Q: What does r2SCAN+U+rVV10 give for RbNaVI₆ in #149?
A: The formation energy from the elements is -0.82 eV atom⁻¹.

Q: What does r2SCAN meta-GGA give for ScZrNi₄In₂ in #187?
A: The formation energy from the elements is -0.41 eV atom⁻¹.

Task: estimate the r2SCAN meta-GGA result for SrNi₂Rh in #59.
Answer: formation energy from the elements -0.08 eV atom⁻¹

Q: What does r2SCAN meta-GGA give for Hf₂Ti₄TaNb₂ in #2?
A: The formation energy from the elements is 0.07 eV atom⁻¹.

Task: estimate the r2SCAN meta-GGA result for SrEuCdO2Cl2 in Cm.
Answer: formation energy from the elements -2.42 eV atom⁻¹

Q: What does r2SCAN meta-GGA give for RuPd₄Zn₅ in #47?
A: The formation energy from the elements is -0.46 eV atom⁻¹.

Q: What does r2SCAN meta-GGA give for LiLaOSe in #129?
A: The formation energy from the elements is -2.69 eV atom⁻¹.

Q: What does r2SCAN meta-GGA give for K4LiPu3O12 in Im-3m?
A: The formation energy from the elements is -2.49 eV atom⁻¹.

Task: estimate the r2SCAN meta-GGA result for RbPm₂F₇ in #65.
Answer: formation energy from the elements -4.11 eV atom⁻¹

Q: What does r2SCAN+U give for VSb3(PO4)6 in R3?
A: The formation energy from the elements is -2.22 eV atom⁻¹.

Task: estimate the r2SCAN+U result for Rb₂NaCu₂F₇ in #139.
Answer: formation energy from the elements -2.43 eV atom⁻¹

Task: estimate the r2SCAN meta-GGA result for Zr₆PdZn in #139.
Answer: formation energy from the elements -0.24 eV atom⁻¹